- reaction of adsorbed CH3OH with adsorbed Cl to give adsorbed CH3O and adsorbed HCl on Ir(111) pre-covered with 7.8 Cl atoms per nm², slab cell with a surface area of 1.03 nm²: optB88-vdW//rev-vdW-DF2 (remark: the same calculation in rev-vdW-DF2 missed its lab check on clean surfaces' barriers; the layer rearranges into a higher form than its reference, and a lower one may exist; the barrier may be too high, as the path starts above the reactants' lowest state; the search may have missed a lower arrangement of the layer) activation energy relative to the separately adsorbed reactants 1.31 eV, reverse activation barrier from the separately adsorbed products 0.33 eV
- Ta(CH3)3Cl2(a) + Al(a) → Ta(CH3)3Cl(a) + AlCl(a) on Al3Ta(110) (Al-terminated): optB88-vdW//rev-vdW-DF2 (remark: the same calculation in rev-vdW-DF2 missed its lab check; an adsorbed state has a lower form, perhaps behind a barrier; the path may rise further; only an estimate, as no saddle converged) activation energy relative to the separately adsorbed reactants 0.09 eV
- the reaction HCOOH* + Br* → HCOO* + HBr* on Mo(321): rev-vdW-DF2 (remark: this method missed its lab check) activation energy relative to the separately adsorbed reactants 1.47 eV
- surface reaction NH3* + Cl* → NH2* + HCl* on the Al-terminated RuAl(100) surface: RPBE//rev-vdW-DF2 (remark: a lower minimum lies just before the saddle) activation energy relative to the separately adsorbed reactants 1.69 eV
- the reaction H2* + Cl* → HCl* + H* on Rh(111) precovered with 7.0 Cl per nm², 1.01 nm² cell: optB88-vdW//rev-vdW-DF2 (remark: the same calculation in rev-vdW-DF2 missed its lab check on clean surfaces' barriers) activation energy relative to the separately adsorbed reactants 0.86 eV, reverse activation barrier from the separately adsorbed products 0.95 eV
- reaction CoCp(CO)2* + H* → Co(CO)2* + CpH* on Co/Si-terminated CoSi(100): r²SCAN+rVV10//rev-vdW-DF2 (remark: the same calculation in rev-vdW-DF2 missed its lab check; the energy of spin polarization is rev-vdW-DF2's; only an estimate, as no saddle converged; the slab's lower magnetic state isn't used) activation energy relative to the separately adsorbed reactants 1.33 eV
- reaction TiBr* + H* → Ti* + HBr* on Al-terminated γ-TiAl(110): rev-vdW-DF2 (remark: this method missed its lab check; only an estimate, as no saddle converged) activation energy relative to the separately adsorbed reactants 2.58 eV
- reaction Ta((CH3)3CN)(N(CH3)2)3(NH)* + H* → Ta((CH3)3CN)(N(CH3)2)2(NH)* + HN(CH3)2* on N-terminated ε-TaN(10-11): r²SCAN+rVV10//rev-vdW-DF2 (remark: the same calculation in rev-vdW-DF2 missed its lab check; a much lower path may exist) activation energy relative to the separately adsorbed reactants 2.67 eV
- NH* + O* → OH* + N* step on the Si-terminated (110) facet of Mo3Si: RPBE//rev-vdW-DF2 activation energy relative to the separately adsorbed reactants 0.74 eV
- reaction Ti(C2H5)CpCl2* + H* → TiCpCl2* + C2H6* on Al-terminated Al3Ti(110): optB88-vdW//rev-vdW-DF2 (remark: the same calculation in rev-vdW-DF2 missed its lab check; a bond is so stretched that an adsorbate may be little more than its pieces; the barrier may be far too high, as the path may not begin at the reactant's lowest pose; the path may not begin at the reactant's pose) activation energy relative to the separately adsorbed reactants 0.87 eV
- reaction MoOCl4* + SiH3* → MoOCl3* + SiH3Cl* on Si-terminated hexagonal MoSi2(10-11): RPBE//rev-vdW-DF2 (remark: close to its periodic image, so may depend on the cell's size; only an estimate, as no saddle converged; further bonds break past the saddle) activation energy relative to the separately adsorbed reactants 1.72 eV
- the reaction Ni(CH2CHCH2)(Cp)* + H* → Ni(CH2CHCH2)* + CpH* on Ni/Si-terminated NiSi(111): RPBE//rev-vdW-DF2 (remark: the path may rise further; the barrier may be far too high, as the path may not begin at the reactant's lowest pose; only an estimate, as no saddle converged) activation energy relative to the separately adsorbed reactants 1.67 eV